crystal & case & method & remark & result \\
\hline
Sb replacing Si at the interface between Si(110) and SiO2, abrupt interface structure & impurity sheet density 1.59×10¹⁴ cm⁻² & r²SCAN & a nearly equal site gives another shift; energies inside the oxide are probably several eV too high; an idealized interface; this method failed its lab check & energy relative to the main interface site (in place of O, in the interior of SiO2) 0.73 eV \\
crystalline ReRu/a-HfO2, interfacial oxygen 7 nm⁻² & - & r²SCAN & a learned potential made the glass & work function of the parted electrode 5.931 eV; unrelaxed work of separation 1.414 J/m² \\
bilayer MgI2 & - & r2SCAN+rVV10 & - & work of separation 0.181 J/m²; shear stiffness 8.3 GPa/nm; gap between the layers' outermost nuclei 3.561 Å \\
MgSiAs2(001) (I-42d)/PbTiO3(210) (P4mm) junction & - & r2SCAN+rVV10 with HSE06 band edges & - & valence offset (film less substrate) 1.08 eV; conduction offset (film less substrate) -0.02 eV \\
a-Ga0.5Mg0.5O0.91N0.23/4H-SiC heterojunction & - & r²SCAN & a learned potential made the glass & insulator density 4.119 g/cm³; insulator's optical permittivity 3.575 \\
film of Lu5Si3 on α-Ga2O3(0001) & - & r2SCAN with HSE06 band edges & this method failed its lab check & electron barrier -0.42 eV; hole barrier 5.05 eV \\
Pb(111) coating on bixbyite-type In2O3(110) & - & r2SCAN+rVV10 & this method failed a lab check: a work of adhesion's change between two substrates & work of separation 1.02 J/m²; work of adhesion (at most twice the metal's surface energy) 0.93 J/m²; contact angle 0 degrees \\
film of YGa6 on Si(111) & - & r²SCAN & - & interface energy 0.50 J/m² \\
AlB2(0001) (P6/mmm) contact on MgPdF6(01-12) (R-3) & - & r2SCAN+rVV10 with HSE06 band edges & this method failed a lab check: a barrier's change between two metals on one substrate & electron barrier 1.13 eV; hole barrier 3.11 eV \\
ZnS(100) (F-43m)/Sb2Se3(100) (Pnma) junction & - & r2SCAN+rVV10 with HSE06 band edges & - & valence offset (film less substrate) -0.01 eV; conduction offset (film less substrate) 2.06 eV \\
AlInN2(010) (Pmc2_1) [wurtzite (10-10)]/V2O5(001) (P2_1/m) junction & - & r2SCAN+rVV10 with HSE06 band edges & - & valence offset (film less substrate) 1.71 eV; conduction offset (film less substrate) 1.39 eV \\
Fm-3m CoSi2(111) on Pm-3m RbHgF3(100) & - & r2SCAN+rVV10 & this method failed a lab check: work of separation & work of separation 2.77 J/m² \\
Mg in place of Ga at the interface of Pd(001) on GaAs(001) & 1.56×10¹⁴ per cm² & HSE06 & a coarse k-mesh; an idealized interface; the same calculation in r2SCAN failed its lab check on Si and Ge & shift of the electron barrier (doped less clean) 0.45 eV \\
Hf on diamond(111) & - & r²SCAN & - & interface energy 1.69 J/m² \\
AlAs(110) (F-43m)/CuInS2(110) (I-42d) junction, coincidence cell 3 & - & r2SCAN+rVV10 & this method missed its lab check & valence offset (film less substrate) -0.32 eV; conduction offset (film less substrate) 1.00 eV \\
F-43m CdS(110) on Fm-3m SnF3(100) & - & r2SCAN+rVV10 with HSE06 band edges & - & valence offset (film less substrate) 1.14 eV; conduction offset (film less substrate) -0.72 eV \\
Yb3Si5 on O-terminated diamond(111) & - & r2SCAN with HSE06 band edges & this method failed its lab check & electron barrier 2.46 eV; hole barrier 2.84 eV \\
Cr(110) coating on AlF3(11−20) & - & r2SCAN+rVV10 & this method failed a lab check: a work of adhesion's change between two substrates & work of separation 0.83 J/m²; work of adhesion (at most twice the metal's surface energy) 0.83 J/m²; contact angle 137 degrees \\
film of VH2 on β-Ga2O3(010) & - & r2SCAN with HSE06 band edges & this method failed its lab check & electron barrier 0.24 eV; hole barrier 3.94 eV \\
Fm-3m Al(100) on Fm-3m MgO(100) & - & r2SCAN+rVV10 & this method failed a lab check: work of separation & work of separation 0.55 J/m² \\
vertical HfS3/Bi2Te2S heterostructure of monolayers & - & r2SCAN+rVV10 & - & binding energy 15.35 meV/Å²; spacing 3.537 Å; interface dipole -0.037 eV \\
AlAs–In0.375Ga0.625As0.1875P0.8125 heterointerface grown on GaAs(001) & - & HSE06 + SOC & - & electron barrier from the first layer into the second 0.001 eV; hole barrier from the first layer into the second -0.206 eV; calculated first layer's gap 1.971 eV; calculated second layer's gap 1.766 eV \\
Sr0.5Pb0.5SnO3–Sr0.5Ca0.5ZrO3 heterointerface grown on Sr0.5Ca0.5ZrO3(001) & - & a dielectric-dependent hybrid + SOC & - & hole barrier from the first layer into the second 0.963 eV; calculated first layer's gap 3.289 eV; calculated second layer's gap 6.002 eV \\
Mo(110) coating on TiSi-terminated Ti5Si3(10−11) & - & r2SCAN+rVV10 & - & work of separation 3.96 J/m²; work of adhesion (at most twice the metal's surface energy) 3.96 J/m²; contact angle 80 degrees; spacing 1.76 Å \\
a-Hf0.7Si0.3O2/ML MoSe2 heterojunction & - & dielectric-dependent PBE0 & a learned potential made the glass; this method failed its lab check & calculated insulator gap 6.900 eV \\
Y2O3(110) (Ia-3)/GdGaO3(100) (Pnma) junction & - & r2SCAN+rVV10 & - & work of separation 1.80 J/m²; shortest distance across 2.20 Å; interface dipole -1.15 eV \\
Mg0.375Cd0.0625Zn0.5625O–ZnO heterointerface grown on ZnO(0001) & - & HSE06 + SOC & this method failed a lab check: barrier for holes & hole barrier from the first layer into the second -0.322 eV \\
AgMg(110) coating on Si2N2O(110) & - & r2SCAN+rVV10 & this method failed its lab check & work of separation 1.94 J/m²; work of adhesion (at most twice the metal's surface energy) 1.94 J/m²; contact angle 39 degrees \\
Ir(111) coating on rutile-type GeO2(101) & - & r2SCAN+rVV10 & - & spacing 1.82 Å \\
V in Ru at 800 K & - & r²SCAN & - & free energy of segregation to grain boundaries -0.167 eV; segregation energy at the deepest site -0.204 eV; volume added per dissolved atom -0.436 Å³ \\
Fe(110) (Im-3m)/InGaAs2(100) (P-4m2) [zincblende (110)] junction & - & r2SCAN+rVV10 & - & shortest distance across 2.38 Å; interface dipole 0.26 eV \\
Al0.75Ga0.25N/Al0.125Ga0.875N on AlN(0001) & - & HSE06 + SOC & this method failed a lab check: barrier for holes & hole barrier from the first layer into the second -0.646 eV \\